## W4SeTe7 (Cm), +1.6% uniaxial strain along [001], other dimensions held
rVV10 results
calculated energy band gap: 0.66 eV

## Al1 Ir7 (#225)
OFR2 results
calculated energy band gap: 0.00 eV